First-principles data

AgCdZn₂ (No. 63); r2SCAN meta-GGA; energy of formation 0.00 eV per atom
Ba₂MnO₃ (No. 15); r²SCAN+U; energy of formation -2.60 eV per atom
Mn₃Co₄Ge (No. 139); r2SCAN meta-GGA; energy of formation -0.19 eV per atom
Bi₄GeTe₇ (No. 164); r2SCAN meta-GGA; energy of formation -0.22 eV per atom [experiment: formation enthalpy -231.7 kJ/mol (298 K, EMF)]
nickel tantalate (No. 60); r²SCANh; energy of formation -2.77 eV per atom
GeBO₃ (No. 148); HSE06 hybrid DFT; energy of formation -1.86 eV per atom
LiBe5NOF12 (C2); r²SCAN+D3; energy of formation -2.97 eV per atom
V₃B₄ (No. 115); r2SCAN meta-GGA; energy of formation -0.88 eV per atom [experiment: V3B4 (Immm): formation enthalpy -486.6 kJ/mol (298 K)]
ordered CoGa₀.₂₅Al₀.₇₅ (No. 229); r2SCAN meta-GGA; energy of formation -0.45 eV per atom
Sb2Te2S (R-3m); r²SCAN+D4; energy of formation -0.19 eV per atom
V₃NiB₅ (No. 63); r2SCAN meta-GGA; energy of formation -0.69 eV per atom
LuSc₅Au₆Sb₈ (No. 1); r²SCAN+rVV10; energy of formation -0.71 eV per atom
K3OI (Pm-3m); r2SCAN meta-GGA; energy of formation -1.42 eV per atom
Bi₂FeInO₆ (No. 7); r²SCAN+U; energy of formation -1.56 eV per atom
Ni₂FeO₄ (No. 65); r2SCAN meta-GGA; energy of formation -1.26 eV per atom
MgAl2Te4 (I-4); HSEsol; energy of formation -0.70 eV per atom